Calculated properties

PET-OMAD-S (machine-learned potential) run on ZnPbSn2P3Sb (P1), -0.5% biaxial strain in the (100) plane finished: lowest optical phonon at the zone centre (negative if imaginary) = 50.06 cm⁻¹